DFT results

With HISS, we obtain for the N interstitial in low quartz (O2Si) (net spin 1 μB at charge -2 and 0 μB at charge -3, in a metastable form at charge -2) (remark: one charge is never the lowest (negative U); an unsure charge correction; such values missed their lab check) a Franck–Condon relaxation energy in charge state -2 after a vertical transition from charge state -3 of 2.04 eV and a Franck–Condon relaxation energy in charge state -3 after a vertical transition from charge state -2 of 2.58 eV. Calculations on the Ti interstitial in β-N4Si3 (P6_3/m, hexagonal) (net spin 2 μB at charge 0 and 1 μB at charge -1, in a metastable form at charge 0) with DD-r2SCAN (remark: one charge is never the lowest (negative U); such values missed their lab check) yield a Franck–Condon relaxation energy in charge state 0 after a vertical transition from charge state -1 of 1.09 eV, a Huang–Rhys factor on the q = 0 potential energy surface, starting from the q = -1 structure of 26, an effective mode energy in charge state 0, one-dimensional 0/-1 configuration coordinate of 37 meV, a Franck–Condon relaxation energy in charge state -1 after a vertical transition from charge state 0 of 0.80 eV, a Huang–Rhys factor on the q = -1 potential energy surface, starting from the q = 0 structure of 19 and an effective mode energy in charge state -1, one-dimensional 0/-1 configuration coordinate of 34 meV.